Simulation summary

monoclinic AgCd2GaS2Se2 (space group No. 6), point defect Ge_Ga, 1/4 substitution | PET-OMAD-S (machine-learned potential) | energy of substitution 0.70 eV
orthorhombic Sc3InGaN5 (scandium indium gallium nitride) (space group No. 44), point defect Cd_In, 1/5 substitution | rev-vdW-DF2 | computed widest band gap in the vicinity of the Fermi level 1.007 eV | computed HOMO-LUMO energy gap ΔEHL 0.000 eV
PtPd2Au (space group R-3m) | HSE06 | density of states within about 0.2 eV of the Fermi energy 0.861 states/eV per atom | Fermi-surface average of vF 4.384 10⁵ m/s
hexagonal Hf2S (hafnium sulfide) (space group No. 194), (10-11) face, 8.4 Å thin film | r2SCAN | density of states within about 0.2 eV of the Fermi energy 0.693 states/eV per atom
monoclinic WMoO6 (tungsten molybdenum oxide) (space group No. 6) | r2SCAN+rVV10 | a-axis lattice constant 3.833 angstrom | length of lattice vector b 3.721 angstrom | c-axis lattice parameter 7.078 angstrom | density ρ 6.365 g/cc | ⟨dNN⟩ 1.776 angstrom | β angle of the conventional unit cell 103.8 deg
tetragonal La3O4At (space group No. 123), point defect Y_La (4-fold site), 1/12 substitution | HSE06 | computed widest band gap in the vicinity of the Fermi level 3.698 eV | computed HOMO-LUMO energy gap ΔEHL 3.698 eV
wurtzite ZnSe (space group No. 186), point defect Ge_Se, 1/18 substitution | LDA (remark: doubtful) | computed widest band gap in the vicinity of the Fermi level 0.415 eV [experiment: undoped ZnSe (wurtzite, P63mc): band gap = 2.8 eV (0 K, direct)]
triclinic TiHf2NbTe8 (titanium hafnium niobium telluride) (space group No. 1), point defect Br_Te (site 8 of 8), 1/16 substitution | r2SCAN+D3(BJ) | a-axis lattice constant 3.831 angstrom | length of lattice vector b 6.654 angstrom | c-axis lattice parameter 13.96 angstrom | avg. dopant–NN distance (3 neighbors) 2.778 angstrom | lattice volume change on a per-atom basis -0.402 %
monoclinic La3Pt2Si4 (lanthanum platinum silicide) (space group No. 12), (001) face, 8.3 Å thin film | OFR2 (remark: doubtful: it includes the strain energy of another functional's geometry) | specific surface energy 1.21 J/m²
(010) orthorhombic Cu2GeTe3 surface (space group No. 44), 6.3 Å thin film | HSE06 (remark: doubtful: it includes the strain energy of another functional's geometry) | specific surface energy 0.27 J/m²
BSe (space group P-3m1), sheet, 2 layers | HSE06+D3 (remark: doubtful: the cell may not be fully relaxed) | computed lowest direct bandgap 3.978 eV
(100) monoclinic Ge3Si surface (space group No. 11), H-capped slab of thickness 13.7 Å | SG4 | ionization potential (IP) 4.17 eV
V8W (space group I4/mmm) | PBEsol | volume per atom 13.3 Å^3/atom
hexagonal Y2Ni2Te (yttrium nickel telluride) (space group No. 187), (11-20) face, 6.0 Å thin film | PBEsol | density of states within about 0.2 eV of the Fermi energy 0.669 states/eV per atom
Ir5RhCo8 (space group C2) | MACE-MPA-0 (machine-learned potential) | bulk elastic modulus 261 GPa
MnCoGe (space group P63/mmc), Pb substituting for Ge, 1 in 12 | rVV10 | density of states within about 0.4 eV of the Fermi energy 0.817 states/eV per atom | DOS spin polarization near EF -12.77 % | total magnetization of the cell 33.81 μ_B | largest atomic spin magnetic moment 2.478 μ_B
orthorhombic CaPdP (calcium palladium phosphide) (space group No. 26) | HSE06 | bulk elastic modulus 88 GPa
trigonal Pd-In compound Pd2In3 (space group No. 164) | HSE06 | density of states within about 0.4 eV of the Fermi energy 0.242 states/eV per atom
orthorhombic Sc3Te4 (scandium telluride) (space group No. 55), point defect V_Te⁰ (4-fold site), simulation box of 28 atoms | PBEsol | density of states within about 0.4 eV of the Fermi energy 0.551 states/eV per atom
SrAuAl6 (space group P4/mmm) | HSEsol+SOC | computed band gap 0.00 eV
(100) tetragonal LaRhAsO surface (space group No. 129), 4.1 Å thin film | r2SCAN | ⟨dNN⟩ 2.313 angstrom | slab thickness between the outermost nuclei 2.883 angstrom | shortest interatomic distance d_min 2.282 angstrom
(001) cubic Nb4SbSe8 surface (space group No. 216), 5.3 Å thin film | r2SCAN | specific surface energy 0.32 J/m²
(10-10) hexagonal Hf-Au-Cu-Zn compound Hf3AuCu2Zn3 surface (space group No. 189), 12.0 Å thin film | HSE06 | computed band gap 0.00 eV
(010) monoclinic Mg2Zn2Se3Te surface (space group No. 8), 6.3 Å thin film | r2SCAN | electron affinity 3.20 eV
tetragonal La4Ge2As (space group No. 122), point defect Al_Ge, 1/8 substitution | r2SCAN | energy of substitution 1.73 eV
Ir2CoAl4 (space group R-3m), (0001) surface, 6.6 Å film | HSE06 | computed band gap 0.00 eV
orthorhombic ZnP2 (zinc phosphide) (space group No. 33), (010) face, 10.2 Å thin film | LDA | workfunction 4.89 eV
trigonal TaMoS3Se (space group No. 164), point defect V_S⁰ (site 1 of 3), simulation box of 36 atoms | HSE06 | density of states within about 0.4 eV of the Fermi energy 0.307 states/eV per atom
K2IrF6 (space group P-3m1), neutral H interstitial, 27-atom cell | PBEsol | density of states within about 0.4 eV of the Fermi energy 0.544 states/eV per atom | DOS spin polarization near EF -42.58 % | total magnetization of the cell 2 μ_B | largest atomic spin magnetic moment 0.458 μ_B
(11-20) trigonal Ni-Au-In-Bi compound Ni3AuInBi surface (space group No. 156), 8.8 Å thin film | MS-PBEl | density of states within about 0.2 eV of the Fermi energy 0.702 states/eV per atom
CaNbB4 (space group P6/mmm) | SevenNet-l3i5 (machine-learned potential) | bulk elastic modulus 204 GPa
tetragonal Sc-Hf-Pd compound ScHfPd6 (space group No. 123), point defect Co_Pd (next to 8 Pd and 4 Sc), 1/24 substitution | vdW-DF2 (remark: doubtful: it includes the strain energy of another functional's geometry) | energy of substitution 1.40 eV